| Crystal | Space group | Functional | Result |
|---|---|---|---|
| CH5PO3N2 | P-1 | DFT-HSE06 | calculated smallest direct gap 5.78 eV; calculated Eg^SOC 5.78 eV |
| RhIrCuSn | F-43m | DFT-r2SCAN | interband ε2 at 0.5 eV 15; interband ε2 at 0.75 eV 20; interband ε2 at 1 eV 25; interband ε2 at 1.25 eV 23; interband ε2 at 1.5 eV 24; interband ε2 at 2 eV 18 |
| SbAs3 | Pmmn | DFT-r2SCAN | interband ε2 at 3 eV 25; interband ε2 at 5 eV 7.6 |
| La3Zn4Ge2 | C2/m | DFT-r2SCAN | number of 5d electrons per lanthanum atom in filled states 2.4; barycentre of the filled part of the La 5d band referenced to the Fermi energy -1.88 eV; number of 4f electrons per lanthanum atom in filled states 0.2; barycentre of the filled part of the La 4f band referenced to the Fermi energy -1.42 eV; number of 3d electrons per zinc atom in filled states 9.9; barycentre of the filled part of the Zn 3d band referenced to the Fermi energy -7.27 eV |
| Cu2ZnSiTe2Se2 | C2 | DFT-r2SCAN | average electron effective mass 0.14 m_e |
| NiAuSi2 | P-3m1 | DFT-r2SCAN | ρλ along the worst axis 17.4 ×10⁻¹⁶ Ω m² |
| Rb5Br2Cl3 | C2/m | r2SCAN+rVV10 | electron effective mass mn* (density of states) 0.43 m_e; electron effective density of states (Nc) at 300 K 7e+18 cm⁻³; energy separation between the two lowest conduction bands 1.67 eV; effective mass (holes) 3.5 m_e; mh* (DOS) 3.7 m_e; NV (300 K) 1.8e+20 cm⁻³ |
| K2GaAlTe4 | I-4 | DFT-HSE06 | calculated energy band gap 2.39 eV |
| Ba2CaBiO5 | Cmc21 | DFT-r2SCAN | nearest-neighbour bond length d(Bi–O) 2.08 Å; nearest-neighbour bond length d(Ca–O) 2.32 Å; nearest-neighbour bond length d(Ba–O) 2.50 Å |
| LaNiZr2N4 | Cmcm | DFT-r2SCAN | bulk modulus B 205 GPa |
| ScHf2Ni2 | P4/mbm | DFT-r2SCAN | absorption cross section per unit volume of a small sphere in water from 400 to 700 nm 18 μm²/μm³; absorption cross section per unit volume of a small sphere in water from 700 to 1350 nm 4.2 μm²/μm³ |
| La5NiGe3 | P63/mcm | DFT-r2SCAN | g(EF) 0.77 per eV per atom |
| Cs3TlAu6S5 | P31m | r2SCAN+rVV10 | Vzz(Cs) 4.98 ×10²¹ V/m²; quadrupole asymmetry parameter for cesium 0.45; Cs quadrupolar coupling constant CQ (absolute value) 0.413 MHz; highest Cs NQR frequency 0.087 MHz; Vzz(Tl) -9.62 ×10²¹ V/m²; quadrupole asymmetry parameter for thallium 0.00 |
| aluminium oxide (Al2O3) | Pbca | DFT-r2SCAN | average electron effective mass 0.40 m_e |
| ErRh2B2C | I4/mmm | DFT-r2SCAN | avg. Im ε_inter for λ from 800 to 2500 nm 23 |
| Fe3Al2Ge3 | P-1 | DFT-r2SCAN | mean atoms-in-molecules (AIM) basin volume for Fe 14.8 Å^3; mean atoms-in-molecules (AIM) basin volume for Al 7.6 Å^3; mean atoms-in-molecules (AIM) basin volume for Ge 16.1 Å^3 |
| SbBO3 | P-1 | r2SCAN+rVV10 | number of 5s electrons per antimony atom in filled states 1.6; occupied Sb 5s band centre relative to the VBM -6.54 eV; number of 5p electrons per antimony atom in filled states 1.5; occupied Sb 5p band centre relative to the VBM -4.46 eV; number of 2p electrons per boron atom in filled states 1.0; occupied B 2p band centre relative to the VBM -5.65 eV |
| SrLaY2Co | P4/mmm | DFT-r2SCAN | ρλ along the worst axis 37.7 ×10⁻¹⁶ Ω m² |
| Mg2Rh2Ge3 | C2/m | DFT-r2SCAN | Vzz(Mg) -1.60 ×10²¹ V/m²; quadrupole asymmetry parameter for magnesium 0.64; Mg quadrupolar coupling constant CQ (absolute value) 7.68 MHz; highest Mg NQR frequency 2.16 MHz; Vzz(Rh) -3.13 ×10²¹ V/m²; quadrupole asymmetry parameter for rhodium 0.36 |
| W2MoSe2S4 | P3m1 | DFT-HSE06 | calculated energy band gap 1.01 eV |
| Mn3Fe2W(PO4)6 | P1 | r2SCAN+U | total spin magnetic moment with spin-orbit coupling 13.00 μB per formula unit |
| CaCuAlGe2 | I-4m2 | DFT-r2SCAN | interband ε2 at 3 eV 22; interband ε2 at 5 eV 8.0 |
| HfBr2Cl6 | C2/c | r2SCAN+rVV10 | mean Bader effective charge QB of Hf 2.46 e; mean Bader effective charge QB of Br 0.19 e; mean Bader effective charge QB of Cl -0.48 e |
| AcCdIO6 | P312 | DFT-r2SCAN | basal-plane hole effective mass 6.5 m_e; hole mass parallel to the c-axis 5.8 m_e |
| Ge2S5 | P-1 | r2SCAN+rVV10 | C11 34.7 GPa; C12 4.9 GPa; C13 2.3 GPa; C22 30.8 GPa; C23 6.9 GPa; C33 19.5 GPa |
| In2CrF6 | P-1 | r2SCAN+U | C24 0.4 GPa; C25 3.9 GPa; C26 -6.3 GPa; C34 4.2 GPa; C35 -4.3 GPa; C36 7.9 GPa |
| KSmSe4 | P4/nbm | r2SCAN+rVV10 | ΔE(VB1–VB2) 0.70 eV |
| Nb3RhN | Cmcm | DFT-r2SCAN | mean Bader effective charge QB of Nb 1.14 e; mean Bader effective charge QB of Rh -1.61 e; mean Bader effective charge QB of N -1.80 e |
| RaSrYNbO6 | C2/c | DFT-r2SCAN | Vzz(Y) -2.58 ×10²¹ V/m²; quadrupole asymmetry parameter for yttrium 0.44; Vzz(Nb) -2.85 ×10²¹ V/m²; quadrupole asymmetry parameter for niobium 0.48; Nb quadrupolar coupling constant CQ (absolute value) 22.0 MHz; highest Nb NQR frequency 3.60 MHz |
| KNa2RuCl6 | R3 | r2SCAN+rVV10 | electron eff. mass (ab plane) 33 m_e |
| ordered ZnSe0.5S0.5 | R3m | DFT-r2SCAN | mean Bader effective charge QB of Zn 0.90 e; mean Bader effective charge QB of Se -0.84 e; mean Bader effective charge QB of S -0.96 e |
| Ni4Pd5Ag | P4/mmm | DFT-r2SCAN | interband ε2 at 3 eV 9.8; interband ε2 at 5 eV 4.7 |